[transition-state theory on rev-vdW-DF2//r2SCAN+rVV10] a-SiO₂ (4.1 OH/nm²), tricarbonyl(1,3-cyclohexadiene)ruthenium adsorbed on a full inhibitor layer of (dimethylamino)trimethylsilane (bound by SiMe3(NMe2) + H* → SiC3H9* + C2H7N; 2.8 per nm²), 1.45 nm² cell, gas at 10 Pa (remark: not checked against measurements; one patch of a glass that a learned potential made; the slab has a lower form; with estimated vibrations): log10 of the equilibrium fractional coverage of the molecular (non-dissociated) precursor state at 250 °C, ignoring its reactions = -10.7